Simulation summary

Task: estimate the PBEsol result for AgCeCu$_{2}$ (P6$_{3}$/mmc).
Answer: density 8.660 g/cm³, mean distance to the nearest neighbour 2.718 Å, lattice constant a 4.440 Å, lattice constant c 8.424 Å and mean distance from the Ag site to its 6 nearest neighbours 2.672 Å